Within mBJ, dilithium oxide in Pnma, #62 (-1.5% uniaxial strain parallel to [001]) (remark: doubtful: the differences between the cells may be largely numerical noise or rounding) is found to have a conduction-band effective mass of 0.85 m0.

Within WC, Hf₂ZrPbO₈ in P4̄2m, #111 is found to have a conduction-band effective mass of 0.88 m0.